Computed values

1. YZrSe3 (space group P-1, triclinic): TM density of states within about 0.4 eV of the Fermi energy 0.469 states/eV per atom
2. NiSn2 (space group Pnma), (010) surface, 8.0 Å film: r2SCAN work function 4.5 eV
3. Ti2CrCo(110) (space group Fm-3m, cubic), d_slab = 6.3 Å: vdW-DF-C09 work function 4.1 eV
4. Ge3Te4, (001) film, about 12 Å thick, with Se for the outermost Te: LDA (remark: doubtful) density of states within about 0.2 eV of the Fermi energy 0.454 states/eV per atom
5. Ti3VC2 (space group P63/mmc), neutral V-on-Ti antisite (6-fold site), 48-atom cell, from the pure elements: r2SCAN+rVV10 (remark: doubtful: the cells may differ in a second way, such as a distortion that only some of them made, so their differences needn't come from the stated change) E_form 0.3 eV
6. BiGaO3 (space group Pcca), Al substituting for Ga, 25% Al: DD-PBE0 theoretical maximum bandgap in the neighbourhood of the Fermi energy 3.703 eV, theoretical HOMO-LUMO energy gap ΔEHL 3.703 eV
7. Mg5Rh6Bi (space group Cmmm, orthorhombic): r2SCAN+SOC (remark: doubtful: it includes the strain energy of another functional's geometry) enthalpy of formation -0.5 eV per atom
8. TiAl5 (space group C2/m, monoclinic): vdW-DF-cx density of states within about 0.2 eV of the Fermi energy 0.694 states/eV per atom
9. ordered In0.75Al0.25Sb (space group R3m, rhombohedral), P replacing Sb (P_Sb) (site 4 of 4), site fraction 1/16: LDA (remark: doubtful: it includes the strain energy of another functional's geometry) ΔE_sub 0.0 eV
10. W2IrRh (space group I4/mmm), (100) surface, 5.8 Å film: r2SCAN density of states within about 0.2 eV of the Fermi energy 0.893 states/eV per atom
11. ThCd2(11-20) (space group P6/mmm, hexagonal), d_slab = 12.5 Å: BEEF-vdW work function 4.1 eV
12. Ti3Pt4Si4 (space group C2/m, monoclinic), neutral Si-site vacancy (V_Si) (next to 2 Pt, 1 Si and 6 Ti), 33-atom supercell, elemental reference states: rMS-RPBEl (remark: doubtful: it includes the strain energy of another functional's geometry) E_form 2.6 eV
13. SrMnF6(11-20) (space group R-3m, rhombohedral), d_slab = 7.1 Å: PBEsol specific surface energy 0.2 J/m²
14. Cd3HgZnS5(11-20) (space group R3m, rhombohedral), d_slab = 4.1 Å: PBEsol+D3 ionisation energy 5.8 eV
15. CaAl2O4 (space group P21/m, monoclinic), Rh replacing Al (Rh_Al) (site 2 of 2), site fraction 1/8: vdW-DF-cx theoretical maximum bandgap in the neighbourhood of the Fermi energy 2.665 eV, theoretical HOMO-LUMO energy gap ΔEHL 2.665 eV
16. NiCuSb2(11-20) (space group P-3m1, trigonal), d_slab = 8.1 Å: PBEsol work function 4.6 eV
17. Zn12In (space group C2/m), neutral In-on-Zn antisite (site 3 of 3), 26-atom cell: HSE06 density of states within about 0.4 eV of the Fermi energy 0.267 states/eV per atom
18. Y2PTe (space group R3m): MACE-MPA-0 (machine-learned potential) compression modulus 72 GPa
19. NbSi2 (space group P3112, trigonal), W replacing Nb (W_Nb), site fraction 1/9: r2SCAN density of states within about 0.4 eV of the Fermi energy 0.298 states/eV per atom
20. wurtzite CdO(11-20), d_slab = 14.5 Å: MS-PBEl (remark: doubtful: it includes the strain energy of another functional's geometry) specific surface energy 0.7 J/m²; vs experiment: CdO (Fm-3m): mean surface energy = 0.5 J/m² (rough surface enthalpy from heat of dissolution of powder, heat of solution calorimetry)
21. Na2AgI2Cl (space group Immm, orthorhombic): MACE-MPA-0 (machine-learned potential) Voigt–Reuss–Hill shear modulus 5.23 GPa, VRH-averaged elastic modulus E 14.36 GPa, alloy formation enthalpy from the Immm parent compounds Na2AgCl3 and Na2AgI3 -1.954 meV atom⁻¹, Poisson's ratio (Voigt–Reuss–Hill average) 0.372, longitudinal wave velocity of the polycrystalline aggregate 2.508 km/s, S-wave velocity of the polycrystalline material 1.131 km/s
22. Zr13Re2Te12 (space group P1, triclinic), near pair: r2SCAN minimum Re–Re separation 2.457 angstrom
23. epsilon-In2S3, Ag replacing In (Ag_In), site fraction 1/16: LDA (remark: doubtful: it includes the strain energy of another functional's geometry) ΔE_sub 2.7 eV
24. CaLaPTe(11-20) (space group R3m, rhombohedral), d_slab = 10.8 Å: HSE12 theoretical lowest direct bandgap 1.514 eV
25. HfZrNb2N4 (space group P3m1, trigonal): PBEsol (remark: without LO-TO splitting) highest Γ-point phonon frequency 655 cm⁻¹
26. Pd4Cu5(110) (space group I4/mmm, tetragonal), d_slab = 11.3 Å: r2SCAN+D3(BJ) work function 4.8 eV
27. CdIn4As4Se (space group R3m, rhombohedral), Ge replacing As (Ge_As) (site 1 of 4), site fraction 1/16: PET-OMat-S (machine-learned potential) ΔE_sub 1.3 eV
28. Hf2Fe3Pt (space group P63/mmc), Ru substituting for Fe, 1 in 18: r2SCAN (remark: doubtful) density of states within about 0.4 eV of the Fermi energy 0.827 states/eV per atom, spin polarization ratio near the Fermi energy -8.70 %, M_tot per cell 13.75 Bohr magnetons, largest single-site spin moment (m_max) 2.576 Bohr magnetons
29. HfCo6Ge4Si2 (space group P312, trigonal): OFR2 (remark: doubtful: the cells may differ in a second way, such as a distortion that only some of them made, so their differences needn't come from the stated change) density of states within about 0.4 eV of the Fermi energy 0.606 states/eV per atom
30. AuSnSb (space group Pbca): PET-MAD-S 1.6 (machine-learned potential) enthalpy of formation -0.1 eV per atom
31. Sr2CaPbTe4 (space group P2/m, monoclinic): r2SCAN unit-cell parameter a 8.072 angstrom, cell parameter along the b axis 4.662 angstrom, lattice parameter c 8.093 angstrom
32. ordered Mg2Si0.25Sn0.75(111) (space group Pm-3m, cubic), d_slab = 7.7 Å: r2SCAN ionisation energy 3.6 eV